formula; symmetry; system; theory; remark; E_vac − E_VBM [eV]
CaAuBi; F-43m; (110) surface, 4.8 Å film; r2SCAN; -; 3.23
Ca2NCl; P63/mmc, No. 194; (11-20) surface, 5.4 Å film; HISS; -; 3.62
MgCdO2; Pmmn, No. 59; (010) surface, 9.0 Å film; HSE06; -; 5.73
MgHgS2; Pna21, No. 33; (100) surface, 14.2 Å film; r2SCAN; -; 6.28
InSb5Te9; Cm, No. 8; 2D sheet, 1 layer; r2SCAN+D3(BJ); doubtful; 5.12
PbCd2ZnSe4; Cm; (010) surface, 10.6 Å film; HSE06; -; 5.48
TiSiO4; P-421m; (001) surface, 5.7 Å film; HSE06; -; 8.73
Sc4C2SSe; P-6m2; (11-20) surface, 3.4 Å film; r2SCAN+SOC; -; 4.48